First-principles data

| Formula | Symmetry | System | Theory | Remark | Result |
|---|---|---|---|---|---|
| Fe5Si3 | Cmmm | - | PBEsol+DMFT | - | largest lasting moment of a d shell in the paramagnet 2.277 μB; largest instantaneous moment of a d shell 2.552 μB |
| NiC4N2H8O4 | C2/m | F substituting for O, 1 in 8 | PBEsol+DMFT | - | largest lasting moment of a d shell in the paramagnet 1.863 μB; largest instantaneous moment of a d shell 1.901 μB |
| CoZnSb | F-43m | neutral v$_{Co}$ center, 24-atom cell | PBEsol+DMFT | - | largest lasting moment of a d shell in the paramagnet 0.233 μB; largest instantaneous moment of a d shell 1.338 μB |
| MnSe | P63/mmc | (11-20) surface, 9.4 Å film | PBEsol+DMFT | not the ground state | largest lasting moment of a d shell in the paramagnet 4.154 μB; largest instantaneous moment of a d shell 4.232 μB |
| VNiP | P-62m | - | PBEsol+DMFT | - | largest lasting moment of a d shell in the paramagnet 0.480 μB; largest instantaneous moment of a d shell 1.944 μB |
| Sr2FeAlO6 | P4/mmm | neutral Sr vacancy, 40-atom cell | PBEsol+DMFT | - | largest lasting moment of a d shell in the paramagnet 2.879 μB; largest instantaneous moment of a d shell 3.150 μB |
| FeAlGe | I4mm | - | PBEsol+DMFT | - | largest lasting moment of a d shell in the paramagnet 0.720 μB; largest instantaneous moment of a d shell 1.765 μB |
| Zr2WTiTe8 | C2/m | sheet, 1 layer | PBEsol+DMFT | - | largest lasting moment of a d shell in the paramagnet 0.098 μB; largest instantaneous moment of a d shell 1.550 μB; mass enhancement of the quasiparticles 1.022 |
| Co$_{3}$N | P6$_{3}$22 | - | PBEsol+DMFT | - | largest lasting moment of a d shell in the paramagnet 0.519 μB; largest instantaneous moment of a d shell 1.555 μB |
| Fe$_{3}$CoAl$_{4}$ | P4/mmm | In$_{Al}$ center (next to 4 Co and 4 Fe), 1 in 16 | PBEsol+DMFT | - | largest lasting moment of a d shell in the paramagnet 0.597 μB; largest instantaneous moment of a d shell 1.740 μB |
| Ca$_{2}$FeRu$_{3}$Si$_{2}$P$_{2}$ | C2 | - | PBEsol+DMFT | - | largest lasting moment of a d shell in the paramagnet 0.357 μB; largest instantaneous moment of a d shell 1.706 μB; mass enhancement of the quasiparticles 1.217 |
| VPt$_{4}$SSe$_{9}$ | P3m1 | As$_{Se}$ center (site 8 of 9), 1 in 27 | PBEsol+DMFT | - | largest lasting moment of a d shell in the paramagnet 1.587 μB; largest instantaneous moment of a d shell 2.228 μB |
| Zn$_{2}$Cr$_{3}$AlSe$_{8}$ | R-3m | neutral Cr$_{i}$ center, 28-atom cell | PBEsol+DMFT | - | largest lasting moment of a d shell in the paramagnet 4.502 μB; largest instantaneous moment of a d shell 4.561 μB |
| Mo$_{3}$SnS$_{7}$Te | P3m1 | Sc$_{Mo}$ center (site 1 of 3), 1 in 9 | PBEsol+DMFT | - | largest lasting moment of a d shell in the paramagnet 0.184 μB; largest instantaneous moment of a d shell 1.768 μB |
| MgVO3 | Cmcm | - | PBEsol+DMFT | - | largest lasting moment of a d shell in the paramagnet 1.010 μB; largest instantaneous moment of a d shell 1.585 μB |
| Mn$_{2}$CoSn | F-43m | Fe$_{Sn}$ center, 25% Fe | PBEsol+DMFT | - | largest lasting moment of a d shell in the paramagnet 3.475 μB; largest instantaneous moment of a d shell 3.631 μB |
| CsCl-type CoSi | - | Fe$_{Si}$ center, 1 in 16 | PBEsol+DMFT | - | largest lasting moment of a d shell in the paramagnet 2.344 μB; largest instantaneous moment of a d shell 2.572 μB |
| MnBiO4 | - | (110) film, about 8 Å thick (on the ordered crystal's own axes), with S for the outermost O | PBEsol+DMFT | - | largest lasting moment of a d shell in the paramagnet 2.546 μB; largest instantaneous moment of a d shell 2.859 μB |
| tetragonal LaVO$_{4}$ | - | H$_{O}$ center, 12.5% H | PBEsol+DMFT | - | largest lasting moment of a d shell in the paramagnet 1.000 μB; largest instantaneous moment of a d shell 1.630 μB |
| Sr$_{2}$ScCuO$_{6}$ | Fm-3m | - | PBEsol+DMFT | - | largest lasting moment of a d shell in the paramagnet 0.013 μB; largest instantaneous moment of a d shell 0.973 μB |
| NaSr$_{2}$RuO$_{6}$ | P2$_{1}$/c | neutral v$_{O}$ center (site 2 of 3), 40-atom cell | PBEsol+DMFT | - | largest lasting moment of a d shell in the paramagnet 1.605 μB; largest instantaneous moment of a d shell 2.165 μB |
| HfMoO$_{4}$ | I4$_{1}$/amd | neutral Mo$_{Hf}$ center, 24-atom cell | PBEsol+DMFT | - | largest lasting moment of a d shell in the paramagnet 1.892 μB; largest instantaneous moment of a d shell 2.212 μB |
| (0001)-oriented Co$_{3}$Al$_{4}$ surface | R-3m | 6.4 Å film | PBEsol+DMFT | - | largest lasting moment of a d shell in the paramagnet 0.146 μB; largest instantaneous moment of a d shell 1.323 μB; mass enhancement of the quasiparticles 1.245 |
| Ti2Pd2Sn | R-3m | (10-11) surface, 11.1 Å film | PBEsol+DMFT | - | largest lasting moment of a d shell in the paramagnet 0.941 μB; largest instantaneous moment of a d shell 1.844 μB; mass enhancement of the quasiparticles 1.671 |
| ε-TaN | P-62m | Cr$_{Ta}$ center (6-fold site), 16.7% Cr | PBEsol+DMFT | doubtful: the cells may differ in a second way, such as a distortion that only some of them made, so their differences needn't come from the stated change | largest lasting moment of a d shell in the paramagnet 1.066 μB; largest instantaneous moment of a d shell 2.119 μB |
| Cr$_{2}$As | P4/nmm | chromium-site vanadium (9-fold site), 1 in 16 | PBEsol+DMFT | - | largest lasting moment of a d shell in the paramagnet 4.012 μB; largest instantaneous moment of a d shell 4.156 μB |
| MnBiSe$_{2}$I | C2/m | - | PBEsol+DMFT | not the ground state | largest lasting moment of a d shell in the paramagnet 4.841 μB; largest instantaneous moment of a d shell 4.857 μB |
| MnAgAl$_{2}$ | P4/mmm | Cu$_{Mn}$ center, 1 in 8 | PBEsol+DMFT | - | largest lasting moment of a d shell in the paramagnet 2.698 μB; largest instantaneous moment of a d shell 3.037 μB |
| cubic BaFeO3 | Pm-3m | Se substituting for O, 8.33% Se | PBEsol+DMFT | - | largest lasting moment of a d shell in the paramagnet 4.068 μB; largest instantaneous moment of a d shell 4.177 μB |
| BaCuO$_{2}$ | P4/mmm | - | PBEsol+DMFT | - | largest lasting moment of a d shell in the paramagnet 0.099 μB; largest instantaneous moment of a d shell 0.675 μB |
| VPt$_{3}$ | P6$_{3}$/mmc | Au$_{Pt}$ center, 1 in 18 | PBEsol+DMFT | - | largest lasting moment of a d shell in the paramagnet 0.744 μB; largest instantaneous moment of a d shell 2.005 μB |
| W3VS7Se | P3m1 | Sb substituting for Se, 1 in 4 | PBEsol+DMFT | - | largest lasting moment of a d shell in the paramagnet 0.507 μB; largest instantaneous moment of a d shell 1.834 μB |